Computed values

| formula | space group | system | method | result |
|---|---|---|---|---|
| HfNb₂MoN₄ | Cm, no. 8 | uniaxial strain ε = -1.5% along [001] | DFT-PBE | density of states N(E) averaged over approximately EF ± 0.2 eV 0.323 states/eV per atom; energy difference ΔE with respect to the unstrained lattice 3.385 meV per atom; uniaxial stress σ (positive in tension) -6.728 GPa |
| CoAuCu | P3m1, no. 156 | pressurized to 5 GPa | PW91 | density of states N(E) averaged over approximately EF ± 0.2 eV 0.861 states/eV per atom; maximum site-projected spin moment 1.760 Bohr magnetons |